| formula | space group | method | density [g/cm^3] | energy relative to the most stable decomposition products [meV/atom] | atomization energy per atom [eV atom⁻¹] |
|---|---|---|---|---|---|
| CsGdZnO3 | Cmcm | r2SCAN | 6.01 | 22 | 4.85 |